Computed values

r2SCAN+U predicts that the (001) surface plane of Ni₂V₂O₇ (P2₁/c, no. 14) has a surface energy of 0.9 J/m².

r2SCAN+rVV10 predicts that the (100) surface plane of In₃GaP₄ (P4̄3m, no. 215) has a surface energy of 1.1 J/m².

DFT-r2SCAN gives the (131) surface plane of Co₃Be₅ (Cmmm, no. 65) (no spin) a surface energy of 3.1 J/m².

DFT-r2SCAN predicts that the (001) surface of BaTa6O16 (Amm2) (another cut) (remark: may be polar) has a surface energy of 1.2 J/m².

DFT-r2SCAN gives the (032̄) surface plane of Lu₇Y₈CuO₁₆(O₂)₈ (P1, no. 1) a surface energy of 1.0 J/m².

DFT-r2SCAN predicts that the (10-10) surface of Ca7Cu16MgS16 (P-3m1) has a surface energy of 0.8 J/m².

DFT-r2SCAN predicts that the (111) surface of ThNi2Sn2 (P4/nmm) (no spin) has a surface energy of 1.3 J/m².

r2SCAN+rVV10 gives the (101̄) surface plane of CdC₂O₂N₂H₆I₂ (P1̄, no. 2) a surface energy of 0.2 J/m².

DFT-r2SCAN predicts that the (001) surface plane of TlSnS₃ (P1̄, no. 2) has a surface energy of 0.2 J/m².

DFT-r2SCAN gives the (112) surface plane of Ti₄NbIn₃ (I4/mmm, no. 139) a surface energy of 1.8 J/m².

DFT-r2SCAN gives the (101̄2) surface plane of AgScSe₂ (P3̄m1, no. 164) a surface energy of 0.3 J/m².

DFT-r2SCAN gives the (201̄) surface plane of Sr₃MgZr₄(AsO₄)₈ (Cm, no. 8) a surface energy of 0.7 J/m².

DFT-r2SCAN predicts that the (101) surface plane of BiCu₂O₄ (I4₁/a, no. 88) has a surface energy of 1.0 J/m².

DFT (LDA) predicts that the (202̄1) surface plane of InHf₃N₂ (P6₃/mmc, no. 194) has a surface energy of 1.9 J/m².

DFT-r2SCAN gives the (0001) surface of Hf2AuAl3 (R-3m) a surface energy of 1.9 J/m².

r2SCAN+rVV10 predicts that the (112̄2) surface plane of Zr₅Sn₃O (P6₃/mcm, no. 193) has a surface energy of 1.6 J/m².

DFT-PBEsol gives the (112̄6) surface plane of LiTaTeO₆ (R3, no. 146) a surface energy of 1.3 J/m².

r2SCAN+rVV10 predicts that the (116) surface plane of BeSiSb₂ (I4̄2d, no. 122) has a surface energy of 0.9 J/m².

DFT-r2SCAN gives the (100) surface plane of Zn₄TeS₃ (P4̄3m, no. 215) a surface energy of 0.6 J/m².

DFT-r2SCAN predicts that the (114) surface plane of Tm₃Pd₄Ge₄ (Immm, no. 71) has a surface energy of 1.4 J/m².

r2SCAN+rVV10 gives the (20-1) surface of Ag2HgGeTe2S2 (C2) a surface energy of 0.4 J/m².

r2SCAN+rVV10 predicts that the (213) surface plane of Be₂SnSiAs₄ (I4̄, no. 82) (remark: may be polar) has a surface energy of 1.1 J/m².

r2SCAN+rVV10 gives the (0001) surface of Ba2NiRh (R3m) a surface energy of 0.3 J/m².

DFT-r2SCAN gives the (001) surface plane of Ca₂GaSbO₆ (P2₁/c, no. 14) a surface energy of 1.4 J/m².